Task: estimate the HSE06+SOC result for holes in Ag1 O3 Te1 (#11).
Answer: Seebeck coefficient at 900 K (doping 1e+18 per cm³) 781 μV/K, Seebeck coefficient at 900 K (doping 1e+19 per cm³) 583 μV/K, Seebeck coefficient at 900 K (doping 1e+20 per cm³) 385 μV/K and Seebeck coefficient at 900 K (doping 1e+21 per cm³) 191 μV/K

Q: What does HSE06+SOC give for electrons in As7 Ga8 P1 (#216)?
A: The Seebeck coefficient at 900 K (doping 1e+18 per cm³) is -425 μV/K, the Seebeck coefficient at 900 K (doping 1e+19 per cm³) is -271 μV/K and the Seebeck coefficient at 900 K (doping 1e+20 per cm³) is -197 μV/K.

Task: estimate the HSE06+SOC result for electrons in As2 Ba1 O8 Si1 (#12).
Answer: Seebeck coefficient at 900 K (doping 1e+18 per cm³) -540 μV/K, Seebeck coefficient at 900 K (doping 1e+19 per cm³) -343 μV/K and Seebeck coefficient at 900 K (doping 1e+20 per cm³) -161 μV/K

Task: estimate the r2SCAN+SOC result for holes in Ag3 S8 Sc3 Zr1 (#166).
Answer: Seebeck coefficient at 900 K (doping 1e+18 per cm³) 744 μV/K, Seebeck coefficient at 900 K (doping 1e+19 per cm³) 549 μV/K, Seebeck coefficient at 900 K (doping 1e+20 per cm³) 351 μV/K and Seebeck coefficient at 900 K (doping 1e+21 per cm³) 156 μV/K

Q: What does HSE06+SOC give for electrons in magnesium telluride (MgTe) (#160)?
A: The Seebeck coefficient at 900 K (doping 1e+18 per cm³) is -449 μV/K, the Seebeck coefficient at 900 K (doping 1e+19 per cm³) is -263 μV/K and the Seebeck coefficient at 900 K (doping 1e+20 per cm³) is -158 μV/K.

Task: estimate the HSE06+SOC result for holes in strontium niobium oxynitride (SrNbO2N) (#46).
Answer: Seebeck coefficient at 900 K (doping 1e+18 per cm³) 777 μV/K, Seebeck coefficient at 900 K (doping 1e+19 per cm³) 578 μV/K, Seebeck coefficient at 900 K (doping 1e+20 per cm³) 380 μV/K and Seebeck coefficient at 900 K (doping 1e+21 per cm³) 182 μV/K

Task: estimate the HSE06+SOC result for holes in RbBe2(BO3)F2 (R32).
Answer: Seebeck coefficient at 900 K (doping 1e+18 per cm³) 820 μV/K, Seebeck coefficient at 900 K (doping 1e+19 per cm³) 622 μV/K, Seebeck coefficient at 900 K (doping 1e+20 per cm³) 424 μV/K and Seebeck coefficient at 900 K (doping 1e+21 per cm³) 227 μV/K

Task: estimate the r2SCAN+SOC result for electrons in Ca1 O2 Zn1 (#62).
Answer: Seebeck coefficient at 900 K (doping 1e+18 per cm³) -510 μV/K, Seebeck coefficient at 900 K (doping 1e+19 per cm³) -314 μV/K and Seebeck coefficient at 900 K (doping 1e+20 per cm³) -138 μV/K

Task: estimate the r2SCAN+SOC result for electrons in ZnF2 (Pbcn).
Answer: Seebeck coefficient at 900 K (doping 1e+18 per cm³) -532 μV/K, Seebeck coefficient at 900 K (doping 1e+19 per cm³) -336 μV/K and Seebeck coefficient at 900 K (doping 1e+20 per cm³) -154 μV/K

Q: What does r2SCAN+SOC give for holes in CaSnSeS (Pmm2) (remark: The undoped crystal's own electrons and holes change the coefficient by 10 μV/K or more up to 10¹⁸ per cm³ at 300 K, up to 10¹⁹ at 600 K and up to 10¹⁹ at 900 K, and the second set's often at heavier doping and lower temperature too. Those values hang on the gap, and on giving electrons and holes the same relaxation time. r2SCAN usually makes a gap too narrow. HSE06 gives these bands a gap of 0.13 eV)?
A: The Seebeck coefficient at 900 K (doping 1e+18 per cm³) is 47 μV/K, the Seebeck coefficient at 900 K (doping 1e+19 per cm³) is 119 μV/K and the Seebeck coefficient at 900 K (doping 1e+20 per cm³) is 126 μV/K.

Task: estimate the r2SCAN+SOC result for holes in O4 Se1 Te1 (#9).
Answer: Seebeck coefficient at 900 K (doping 1e+18 per cm³) 792 μV/K, Seebeck coefficient at 900 K (doping 1e+19 per cm³) 594 μV/K, Seebeck coefficient at 900 K (doping 1e+20 per cm³) 395 μV/K and Seebeck coefficient at 900 K (doping 1e+21 per cm³) 198 μV/K

Q: What does HSE06+SOC give for electrons in Sr2LuNbO6 double perovskite?
A: The Seebeck coefficient at 900 K (doping 1e+18 per cm³) is -766 μV/K, the Seebeck coefficient at 900 K (doping 1e+19 per cm³) is -568 μV/K, the Seebeck coefficient at 900 K (doping 1e+20 per cm³) is -372 μV/K and the Seebeck coefficient at 900 K (doping 1e+21 per cm³) is -186 μV/K.

Q: What does r2SCAN+SOC give for holes in Li8TaNb7O24 (R3)?
A: The Seebeck coefficient at 900 K (doping 1e+18 per cm³) is 919 μV/K, the Seebeck coefficient at 900 K (doping 1e+19 per cm³) is 721 μV/K, the Seebeck coefficient at 900 K (doping 1e+20 per cm³) is 523 μV/K and the Seebeck coefficient at 900 K (doping 1e+21 per cm³) is 327 μV/K.

Task: estimate the HSE06+SOC result for electrons in antiperovskite Sr3SbN (#221).
Answer: Seebeck coefficient at 900 K (doping 1e+18 per cm³) -506 μV/K, Seebeck coefficient at 900 K (doping 1e+19 per cm³) -355 μV/K and Seebeck coefficient at 900 K (doping 1e+20 per cm³) -174 μV/K

Q: What does HSE06+SOC give for holes in Bi1 O4 Sc1 (#65)?
A: The Seebeck coefficient at 900 K (doping 1e+18 per cm³) is 723 μV/K, the Seebeck coefficient at 900 K (doping 1e+19 per cm³) is 525 μV/K, the Seebeck coefficient at 900 K (doping 1e+20 per cm³) is 330 μV/K and the Seebeck coefficient at 900 K (doping 1e+21 per cm³) is 162 μV/K.

Q: What does r2SCAN+SOC give for holes in Sr2SnSe3 (Immm)?
A: The Seebeck coefficient at 900 K (doping 1e+18 per cm³) is 701 μV/K, the Seebeck coefficient at 900 K (doping 1e+19 per cm³) is 504 μV/K, the Seebeck coefficient at 900 K (doping 1e+20 per cm³) is 305 μV/K and the Seebeck coefficient at 900 K (doping 1e+21 per cm³) is 97 μV/K.

Task: estimate the HSE06+SOC result for holes in Cu2 O2 Se1 Te1 Y2 (#99).
Answer: Seebeck coefficient at 900 K (doping 1e+18 per cm³) 733 μV/K, Seebeck coefficient at 900 K (doping 1e+19 per cm³) 535 μV/K, Seebeck coefficient at 900 K (doping 1e+20 per cm³) 342 μV/K and Seebeck coefficient at 900 K (doping 1e+21 per cm³) 158 μV/K

Task: estimate the r2SCAN+SOC result for holes in Ca3Ta4O12F2 (R-3m).
Answer: Seebeck coefficient at 900 K (doping 1e+18 per cm³) 820 μV/K, Seebeck coefficient at 900 K (doping 1e+19 per cm³) 621 μV/K, Seebeck coefficient at 900 K (doping 1e+20 per cm³) 423 μV/K and Seebeck coefficient at 900 K (doping 1e+21 per cm³) 223 μV/K

Task: estimate the r2SCAN+SOC result for holes in chalcopyrite silver aluminum selenide.
Answer: Seebeck coefficient at 900 K (doping 1e+18 per cm³) 787 μV/K, Seebeck coefficient at 900 K (doping 1e+19 per cm³) 588 μV/K, Seebeck coefficient at 900 K (doping 1e+20 per cm³) 391 μV/K and Seebeck coefficient at 900 K (doping 1e+21 per cm³) 199 μV/K

Q: What does HSE06+SOC give for holes in cadmium sulfate (CdSO4) (#63)?
A: The Seebeck coefficient at 900 K (doping 1e+18 per cm³) is 785 μV/K, the Seebeck coefficient at 900 K (doping 1e+19 per cm³) is 587 μV/K, the Seebeck coefficient at 900 K (doping 1e+20 per cm³) is 391 μV/K and the Seebeck coefficient at 900 K (doping 1e+21 per cm³) is 204 μV/K.

Q: What does r2SCAN+SOC give for electrons in Au1 Ba2 O6 Y1 (#225)?
A: The Seebeck coefficient at 900 K (doping 1e+18 per cm³) is -770 μV/K, the Seebeck coefficient at 900 K (doping 1e+19 per cm³) is -572 μV/K, the Seebeck coefficient at 900 K (doping 1e+20 per cm³) is -374 μV/K and the Seebeck coefficient at 900 K (doping 1e+21 per cm³) is -183 μV/K.

Task: estimate the r2SCAN+SOC result for electrons in Hf2 Ni4 Sb4 Zr1 (#121) (remark: The undoped crystal's own electrons and holes change the coefficient by 10 μV/K or more up to 10¹⁸ per cm³ at 600 K and up to 10¹⁹ at 900 K, and the second set's often at heavier doping and lower temperature too. Those values hang on the gap, and on giving electrons and holes the same relaxation time. HSE06 gives these bands a gap of 0.87 eV).
Answer: Seebeck coefficient at 900 K (doping 1e+18 per cm³) -192 μV/K, Seebeck coefficient at 900 K (doping 1e+19 per cm³) -450 μV/K, Seebeck coefficient at 900 K (doping 1e+20 per cm³) -335 μV/K and Seebeck coefficient at 900 K (doping 1e+21 per cm³) -157 μV/K

Q: What does r2SCAN+SOC give for electrons in Bi1 O6 V1 Zn2 (#2)?
A: The Seebeck coefficient at 900 K (doping 1e+18 per cm³) is -813 μV/K, the Seebeck coefficient at 900 K (doping 1e+19 per cm³) is -615 μV/K, the Seebeck coefficient at 900 K (doping 1e+20 per cm³) is -416 μV/K and the Seebeck coefficient at 900 K (doping 1e+21 per cm³) is -217 μV/K.

Q: What does HSE06+SOC give for holes in SBN50 (BaSrNb4O12) (#123)?
A: The Seebeck coefficient at 900 K (doping 1e+18 per cm³) is 844 μV/K, the Seebeck coefficient at 900 K (doping 1e+19 per cm³) is 646 μV/K, the Seebeck coefficient at 900 K (doping 1e+20 per cm³) is 448 μV/K and the Seebeck coefficient at 900 K (doping 1e+21 per cm³) is 248 μV/K.